* LiLa7Ni8O16(O2)8 in P1, #1: HSE theoretical band-gap energy 1.55 eV
* Ca5P3 in P63/mcm, #193: HSE theoretical band-gap energy 0.00 eV